thermal ALD sequence Ni(PF₃)₄ → SiHCl₃ → H₂ for NiSi on NiSi(010) with mixed Ni/Si termination, axes b < a < c, doses: 10 Pa for 2 s then 100 Pa for 10 s then 100 Pa for 10 s, with 5 s purges; a mean-field microkinetic model on optB88-vdW//rev-vdW-DF2 (worse than guessing on published processes) (remark: this model missed its lab check; some by-products' volatility is assumed; saturation is unsure, as dense layers rebuild the surface; no growth of NiSi; that may be false, as this functional puts deposition too far uphill; not yet steady); net Ni growth per cycle at 200 °C -0.028 atoms/nm²; net Si growth per cycle at 200 °C -0.028 atoms/nm²